Calculated properties

At the DFT-PBEsol level, Pb5ZnS5Se (space group P2) shows a crystallographic density Dx of 7.242 g/cc, an average nearest-neighbour interatomic distance of 2.660 Å, a unit cell dimension a of 4.242 Å, a lattice constant b of 7.026 Å, a unit-cell parameter c of 10.43 Å and a lattice angle β of the conventional cell of 98.47 °.
At the DFT-PBE level, hexagonal Ti₂P₄Te (space group P6̄m2) shows an enthalpy of formation of 0.0 eV per atom.
At the DFT-r2SCAN level, orthorhombic BaSrHfZrO₆ (space group Pmmm) (uniaxial strain ∥ [001]: +1%) shows a strain energy per atom of 1.089 meV atom⁻¹ and a uniaxial stress (tension positive) of 2.420 GPa.
At the DFT-PBE level, a two-dimensional (2D) nanosheet of VTe₂ (keeping the TaTe₂ lattice) shows a maximum local spin moment of 1.213 Bohr magnetons.